First-principles data

vapor-phase conversion of VCl4 to V(CH3N(CH3)NH)Cl3 by protonolysis with (CH3)2NNH2 (byproduct HCl) by ωB97X-D3(BJ) → length of the newly formed V–N bond in the first product 1.86 Å, V-N Mayer BO (bond formed, product 1) 1.53, net atomic charge of V in the first product by Hirshfeld partitioning 0.32 e, H-Cl distance (new bond, second product) 1.28 Å, H–Cl Mayer bond order in the second product (new bond) 0.99